[HSE06] CuNiF8 [Imm2]: computed bandgap energy = 1.23 eV
[r²SCAN+U] Ba4Mo2TcO12 [R-3m]: V/N = 13.9 Å³/atom
[HSE06 fit to orders] FeMoO3 [C2/m], transition: either: Curie-Weiss temperature from HSE06 energy mapping = -1563 K
[r2SCAN] Y3MnFe2C6 [Amm2], (100) surface: surface energy per unit area = 1.67 J m⁻²
[r²SCAN+rVV10] PtSnO4 [P2/m], non-spin-polarized: E_f = -1.28 eV per atom
[r2SCAN] Ba2CaRuSb3 [P1]: energy above the convex hull of competing phases = 94 meV per atom, E_coh = 3.81 eV per atom, density of states at the Fermi level = 0.23 per eV per atom
[r2SCAN] LiFeGe [F-43m]: bulk modulus B_0 = 61 GPa
[r2SCAN] TiSnSi [P4/nmm]: E_f = -0.28 eV per atom
[r²SCAN+U] Fe2UO6 [P-31m]: theoretical density = 7.13 g/cc, energy above the convex hull of competing phases = 31 meV per atom
[r2SCAN] Y3ZrH8 [Pm-3m]: decomposition energy per H2 released = 1.84 eV per molecule, mass loss as H2 in the first decomposition step = 0.28 %
[r²SCAN+rVV10] InAlNbTe5 [P21/c]: V/N = 32.2 Å³/atom
[r2SCAN] NbCrSn4 [F222]: net magnetic moment μ = 0.00 μB/atom